InGa₃Sb₃As (space group Pmn2₁, orthorhombic) by HSE06 => theoretical band-gap energy 0.49 eV
TlNb3O8 (space group Immm) by r2SCAN => theoretical band-gap energy 2.51 eV
Ca5Y2O8 (space group Immm) by HSE06 => theoretical band-gap energy 4.73 eV
W₁₇InAs₂ (space group I4mm, tetragonal) by r2SCAN => theoretical band-gap energy 0.00 eV